Calculated properties

| crystal | system | method | remark | energetically favoured charge state with E$_{F}$ at the top of the Si$_{0.75}$Ge$_{0.25}$ valence band [e] | stable charge state for the Fermi level at the Si$_{0.75}$Ge$_{0.25}$ conduction band minimum [e] |
|---|---|---|---|---|---|
| interstitial hydrogen near the interface of SiO$_{2}$ with Si$_{0.75}$Ge$_{0.25}$(110) pseudomorphically strained to Si | 0.1 Å into the Si0.75Ge0.25 from interface 2, bonded to 1 O at charge +1, bonded to 1 Si at charge -1 | r2SCAN meta-GGA | one site in one model; shallow levels aren't counted; its depth differs with its charge | 1 | -1 |